Computed values

Calculations on an O vacancy near the amorphous Al2O3/β-Ga2O3(-201) interface (3.7 Å into the amorphous Al2O3 from interface 1, at a site bonded to 3 Al) with HSE (remark: one site in one model; one charge is only metastable; a lower structure may be missing; this method missed its lab check) yield a (+2/+1) charge transition level above the VBM of β-Ga2O3 of 4.33 eV, a transition level below conduction band of β-Ga2O3 (+2/+1) of -0.13 eV, an E(+2/+1) − E_V, with E_V of amorphous Al2O3 of 3.65 eV, a thermodynamic transition level (+2/+1), energy below the conduction band minimum of amorphous Al2O3 of 1.79 eV, a (+2/0) charge transition level above the VBM of β-Ga2O3 of 4.21 eV and a transition level below conduction band of β-Ga2O3 (+2/0) of -0.01 eV.
With HSE, we obtain for (V_O + Cl) near the interface of β-Ga2O3(-201) with overlying amorphous SiO2 (1.0 Å into the β-Ga2O3 from interface 1) (remark: one site in one model; one charge is only metastable; this method missed its lab check) a (0/-1) charge transition level above the VBM of β-Ga2O3 of 4.49 eV.